First-principles data

We ran MACE-MPA-0+D3(BJ) (machine-learned potential) on a neutral H_{i} center in triclinic ordered Hf0.75Zr0.25O2 (P1) (relative to the pure elements, supercell of 36 atoms) and found that its formation energy E_f is 0.06 eV. When Ag substituting for Pt in Ti2VPt (Fm-3m) (1 in 8) is calculated with DFT (r2SCAN) (remark: doubtful), the substitution energy E_sub is 3.13 eV. We ran DFT (r2SCAN) on the (10-10) surface of TiNbRu4Al2 (R-3m) (6.3 Å film) (remark: doubtful: it includes the strain energy of another functional's geometry) and found that its surface energy γ is 2.95 J/m². We ran DFT (PBEsol) on a neutral V_{Si} center in cubic elemental silicon (Ia-3) (calculated in a cell of 32 atoms) and found that its calculated ε(lowest unoccupied) − ε(highest occupied) is 0.000 eV. When the (110) surface of LiGe2N3 (Cmc21) (9.6 Å film) is calculated with HSE06+D3(BJ), the E_vac − E_CBM is 2.70 eV. We ran DFT (PBEsol) on the (11-20) hexagonal ordered Ta0.5Nb0.5C surface (P-6m2) (thickness t = 7.4 Å) and found that its work function is 4.15 eV. We ran PBE0@PBE on rhombohedral yttrium monoaluminate (R-3c) and found that its calculated lowest direct band-gap energy E_dir is 7.765 eV. We ran DFT (PBEsol) on the (001) rock-salt scandium(III) nitride surface (thickness t = 9.0 Å) and found that its work function is 3.30 eV. When a neutral Ni-on-Te antisite in NiTe2 (Pa-3) (24-atom cell, Te-rich) is calculated with DFT (PBE) (remark: doubtful: it includes the strain energy of another functional's geometry), the formation energy E_f is 2.32 eV. We ran DFT (PBEsol) on Bi substituting for Ge (next to 1 C) in Ge3Si2C (Cm) (1 in 18) and found that its length of lattice vector a is 12.27 angstrom, its b-axis lattice constant is 3.672 angstrom, its c is 5.229 angstrom, its d_avg (doped site to nearest atom) is 2.296 angstrom and its relative change in volume per atom is 2.134 %. We ran vdW-DF-cx on LiHg3 (P63/mmc) and found that its N(E) within ~0.2 eV of E_F is 0.290 states/eV per atom. When the (11-20) trigonal lanthanum yttriate surface (P3m1) (thickness t = 7.6 Å) is calculated with DFT (PBEsol), the calculated energy band gap is 2.93 eV. We ran DFT (LDA) on the (11-20) trigonal Ni2Cu surface (P-3m1) (thickness t = 6.3 Å) (remark: doubtful: it includes the strain energy of another functional's geometry) and found that its surface energy γ is 3.08 J/m². We ran WC on the (010) monoclinic ordered Zr0.5Ti0.5O2 surface (P21/m) (thickness t = 5.4 Å) and found that its ionization energy is 7.17 eV. We ran DFT (PBEsol) on a neutral V_{Zn} center (next to 3 S and 1 Se) in rhombohedral ordered ZnS0.5Se0.5 (R3m) (calculated in a cell of 28 atoms) (remark: doubtful) and found that its net spin magnetic moment per cell is 0.198 μB and its largest local magnetic moment (spin contribution) is 0.027 μB. When a Fe_{Pt} center (4-fold site) in orthorhombic Pt2Pd4GeSi2 (Amm2) (1 out of 8) is calculated with DFT (r2SCAN), the N(E) within ~0.4 eV of E_F is 0.237 states/eV per atom, the spin polarisation of the electronic states near the Fermi level is -12.29 %, the net spin magnetic moment per cell is 2.257 μB and the largest local magnetic moment (spin contribution) is 2.268 μB. We ran DFT (PBE) on the (0001) surface of ScAu3 (P63/mmc) (4.8 Å film) (remark: doubtful) and found that its work function is 4.38 eV. We ran DFT (PBE) on the (11-20) L11 NiCu surface (thickness t = 5.0 Å) and found that its nearest-neighbor distance averaged over all atoms is 2.429 angstrom, its film thickness measured between the outermost atomic centers is 3.714 angstrom and its shortest interatomic distance is 2.402 angstrom. When a Cl_{O} center (site 5 of 5) in orthorhombic Ba2TiSnO6 (Pmm2) (1 out of 24) is calculated with r2SCAN+D3(BJ) (remark: doubtful: it includes the strain energy of another functional's geometry), the substitution energy E_sub is 3.63 eV. We ran HSE06@PBE on the (11-20) surface of Ga2AlAs3 (P3m1) (6.1 Å film) and found that its calculated energy band gap is 0.94 eV. We ran DFT (PBE) on the (11-20) trigonal TiSiC2 surface (P3m1) (thickness t = 6.5 Å) and found that its E_vac − E_CBM is 3.39 eV. When the (100) surface of LaCuOS (P4/nmm) (3.9 Å film) is calculated with DFT (r2SCAN), the calculated energy band gap is 1.58 eV. Measurements on bulk LaCuOS (ZrCuSiAs type, P4/nmm) find a band gap of 3.1 eV. When monoclinic W3MoS6Se2 (Cm) is calculated with PBE+D3(BJ), the length of lattice vector a is 12.37 angstrom, the b-axis lattice constant is 3.187 angstrom and the c is 11.03 angstrom. When the (001) CrB-type nickel monoboride surface (thickness t = 8.9 Å) is calculated with DFT (PBE), the N(E) within ~0.2 eV of E_F is 0.319 states/eV per atom.